At the r²SCAN on HSE06 geometries level, Ti on Mg's site next to a vacancy of Mg in MgO [Fm-3m] (charge +2, spin 1, about C2v symmetry, nucleus: Mg with 6 O at 2.06 to 2.13 Å, 2.13 Å from the atom with the most spin) (remark: HSE06, which gave the structure, may spread the hole too far) shows a ²⁵Mg quadrupolar coupling constant C_Q of -1.52 MHz and a net unpaired spin inside the atomic Voronoi polyhedron of -0.009 electrons.